compound & system & functional & remark & E$_B$(Zr 3d5/2) − E$_B$(substrate Zr 3d5/2) [eV] & initial-state part of BE(Zr 3d5/2) − BE(substrate Zr 3d5/2) [eV] & Zr 3d5/2 core-level shift from the substrate line (final-state part only) [eV] \\
\hline
hydroxylated m-ZrO$_2$($\bar{1}$11) at a bridging OH coverage of 4.5 nm⁻² & surface Zr atom (bonded to 6 O, and to O of the adsorbate; 1.7 Å below the adsorbate-free surface's top heavy atom) beside reacted BuPO3H2 (split into C4H10O3P (on Zr) and H (on O)), coverage = 0.75/nm2 & r2SCAN ΔSCF on r2SCAN+rVV10 geometries & its lab check passed, but had no case like this; other products may be lower; less sure for a transition metal in a compound & 0.11 & 0.02 & 0.09 \\